compound	symmetry	case	functional	remark	r2SCAN-calculated adsorption energy E_ads for NH3 [eV]
wurtzite-derived Mg2N3P	-	(100) surface	DFT-r2SCAN	-	-1.22
As8P6Pt4Rh3	No. 14	(100) surface, slab: large	DFT-r2SCAN	-	-1.01
B2CuIr2	No. 164	slab: large	DFT-r2SCAN	−1.44 eV on another face	-1.70
trirutile O6Ta2V	-	(110) surface	DFT-r2SCAN	-	-1.31
BNi10Pd6	No. 229	(111) surface, slab: large	DFT-r2SCAN	-	-1.33
AsSiTa	No. 129	(001) surface, slab: large	DFT-r2SCAN	-	-0.58
BCuIr2	No. 63	slab: large	DFT-r2SCAN	−1.41 eV on another face	-0.84
O24SiSn11	No. 65	slab: large	DFT-r2SCAN	−1.78 eV on another face	-2.17
Cu15Sb4BTe20	I-4	-	DFT-r2SCAN	−0.85 eV and −0.66 eV on other faces	-1.22